rutile TiO2, ε_biax = +2.4% in the (110) plane by PBE => a 4.683 Å, lattice constant c 3.036 Å, density 3.985 g cm⁻³, nearest-neighbor distance averaged over all atoms 1.986 Å, shortest Ti nearest-neighbour distance 1.972 Å, longest Ti–neighbour distance in the first coordination sphere 2.064 Å; vs measured: unstrained TiO2 (rutile, P42/mnm): a = 4.58, c = 2.95 Å, density 4.26 g/cm³ (white pigment)
CdI2 (space group R-3m) by rVV10 => a 4.311 Å, lattice constant c 40.88 Å, density 5.547 g cm⁻³, nearest-neighbor distance averaged over all atoms 3.043 Å, smallest separation between any cadmium atom and another atom 3.043 Å; vs measured: CdI2 (α): density 5.67 g/cm³
HgSiN2 (space group P-6m2, No. 187) by PBE+D3(BJ) => a 3.425 Å, lattice constant c 5.724 Å, density 7.329 g cm⁻³, nearest-neighbor distance averaged over all atoms 1.978 Å
MgZn2O3 (space group C2/m, No. 12), ordered C2/m structure with 50% unlike-atom pairs by PBEsol => a 15.61 Å, cell length b 3.009 Å, lattice constant c 5.203 Å, density 5.854 g cm⁻³, nearest-neighbor distance averaged over all atoms 2.117 Å, interaxial angle β in the conventional cell 109.4 deg
Nd2Cr3Co (space group Cmcm, No. 63) by PBE => a 5.762 Å, cell length b 8.444 Å, lattice constant c 9.204 Å
R-Nb2O5, -1% [100] uniaxial strain by PBEsol => a 12.74 Å, cell length b 3.839 Å, lattice constant c 3.968 Å, density 4.548 g cm⁻³, nearest-neighbor distance averaged over all atoms 1.858 Å, shortest Nb nearest-neighbour distance 1.783 Å; vs measured: unstrained Nb2O5 (phase not stated): density 4.55 g/cm³
Ti3P-type Ta3Si by r²SCAN => a 10.17 Å, lattice constant c 5.191 Å, density 14.12 g cm⁻³, nearest-neighbor distance averaged over all atoms 2.575 Å, shortest Ta nearest-neighbour distance 2.567 Å, longest Ta–neighbour distance in the first coordination sphere 3.218 Å; vs measured: a = 10.19, c = 5.17 Å (Ti3P type), density 14.11 g/cm³ (PTi3 type)
HfAsI (space group P3m1, No. 156) by PBE+D3(BJ) => a 3.855 Å, lattice constant c 6.356 Å, density 7.721 g cm⁻³, nearest-neighbor distance averaged over all atoms 2.735 Å, shortest As nearest-neighbour distance 2.597 Å, longest As–neighbour distance in the first coordination sphere 2.597 Å